First-principles data

HISS gives WNi2 (space group Immm, no. 71) a transverse sound velocity vt of the polycrystalline aggregate of 2.963 km s⁻¹ and a θD from the mean sound velocity of 433.1 K.
r²SCAN+D3(BJ) gives LuSbI6 (space group C2, no. 5) ((001) biaxial strain, ε = +1%) a longest Lu–neighbour distance in the first coordination sphere of 2.980 Å and an ε⊥ (normal to the (001) plane) of -0.440 %.
mBEEF gives ordered Mg0.4Cd0.6O (space group I4/mmm, no. 139) (lattice fixed to that of Mg2Zn3O5) a computed minimum vertical band gap of 3.336 eV.
AM05 gives SrYGa4 (space group F-43m, no. 216) a density of states within about 0.4 eV of the Fermi energy of 0.494 states/eV per atom.
PET-OMat-S (machine-learned potential) gives MgBe2ZnSe2S2 (space group P2, no. 3) a polycrystalline shear modulus in the Voigt-Reuss-Hill approximation of 33.92 GPa, a Hill Young's modulus EH of 86.94 GPa, a maximum phonon frequency at Γ (simulation cell) of 522.8 cm⁻¹, a ΔE_mix vs. P-42m MgBe2ZnSe4 and P-42m MgBe2ZnS4 of 10.51 meV/atom, a ν (Hill average) of 0.281 and a polycrystalline longitudinal elastic wave velocity vl of 5.623 km s⁻¹.
DFT (r2SCAN) predicts that Nb2PdSi2 (space group Immm) (-0.75% uniaxial strain along [100]) (remark: without LO-TO splitting) has a top zone-centre optical mode of 492 cm⁻¹.
DFT (PBEsol) gives Zn2HgSeTe2 (space group Cm, no. 8) a cell volume per atom of 28 Å³ per atom.
DFT (r2SCAN) predicts that Ti6Ga2C (space group P4/mmm, no. 123) (uniaxial ε_[001] = +2%, ε⊥ = 0) has an average distance from each atom to its closest neighbor of 2.433 Å, a shortest center-to-vertex distance in the C coordination polyhedron of 2.064 Å and a longest C–neighbour distance in the first coordination sphere of 2.134 Å.
PBEsol+D3(BJ) gives Ba3Zn2O5 (space group Immm) (remark: doubtful: the gap is so narrow that the bands may be inverted) a hole effective mass (harmonic mean over directions) of 1.720 m_e.
DD-RSH-CAM gives Mg4ZnCdS6 (space group C2/m, no. 12) (at 10 GPa) a computed minimum vertical band gap of 3.368 eV.
SevenNet-0 (machine-learned potential) predicts that CsLaS2O8 (space group P-3m1, no. 164) has a polycrystalline shear modulus in the Voigt-Reuss-Hill approximation of 8.29 GPa, a Hill Young's modulus EH of 22.13 GPa, a C11 of 45.32 GPa, a C12 of 23.83 GPa, a C13 of 13.09 GPa and a C33 of 25.18 GPa.
DFT (r2SCAN) gives ZrAl3-type Pd3In (space group I4/mmm) a min. optical phonon freq. at Γ (imag. as negative) of 100.3 cm⁻¹.
DFT (r2SCAN) predicts that CoMg (space group Pm-3m, no. 221) has a ΔEf of 0.4 eV/atom.
rev-vdW-DF2 gives Sc2Ag3 (space group I4/mmm) a ΔEf of -0.3 eV/atom.
DFT (PBEsol) gives BaS3 (barium trisulfide) (space group P-42_1m, no. 113) ((001) biaxial strain, ε = +1%) a strain energy per atom of 1.157 meV/atom and an avg. in-plane stress (+ = tension) of 0.822 GPa.
DFT (LDA) gives SrCaO4 (space group P2/c) a ΔEf of -2.4 eV/atom.
optPBE-vdW predicts that LaRhSi (space group P4/nmm, no. 129) has a cell volume per atom of 21 Å³ per atom.
hybrid DFT (HSE06) gives SrMn2Sn2 (space group I4/mmm, no. 139) (remark: doubtful: the cell is unstable against strain in DFT) a bulk elastic modulus of 48 GPa.
DFT (PBEsol) gives TlGa4AlSb6 (space group P3m1, no. 156) (remark: without LO-TO splitting) a top zone-centre optical mode of 315 cm⁻¹.
DFT (PBEsol) gives ZrPtPdMg (space group F-43m) a density of states within about 0.2 eV of the Fermi energy of 0.621 states/eV per atom, an average vF of 5.398 10⁵ m/s, a polycrystalline shear modulus in the Voigt-Reuss-Hill approximation of 38.92 GPa, a Hill Young's modulus EH of 107.5 GPa, a C11 of 177.6 GPa and a C12 of 136.9 GPa.
hybrid DFT (HSE06) predicts that VO (space group R-3m) has a computed bandgap of 0.0 eV.
DFT (LDA) gives SnSi4Ge5 (space group R3m) a cell volume per atom of 22 Å³ per atom.
DFT (PBEsol) predicts that NaAuS2 (space group C2/m, no. 12) has a bulk elastic modulus of 36 GPa.
r²SCAN+rVV10+SOC gives ordered Hf0.5Ti0.5Ta2 (space group F-43m, no. 216) a cell volume per atom of 19 Å³ per atom.